[ωB97X-D3(BJ)] gaseous Hf(SiCl3)Cl3⁻, doublet, anion of: trichloro(trichlorosilyl)hafnium: θ_max(Cl–Hf–Si) = 125 °
[ωB97X-D3(BJ)] gaseous Hf(SiMe3)Cl3⁻, doublet, anion of: trichloro(trimethylsilyl)hafnium: θ_max(Cl–Hf–Si) = 127 °